Calculated properties

compound	space group	method	result
rhombohedral B1 Cu1 S2	R3c	DFT (r2SCAN)	density 3.24 g/cm3; energy above the lowest-energy combination of other phases 110 meV atom⁻¹; atomization energy per atom 4.33 eV per atom
orthorhombic Ge1 S3 Ta1	Pnma	DFT (r2SCAN)	density 5.27 g/cm3; energy above the lowest-energy combination of other phases 53 meV atom⁻¹; atomization energy per atom 4.93 eV per atom; Fermi-level density of states 0.33 per eV per atom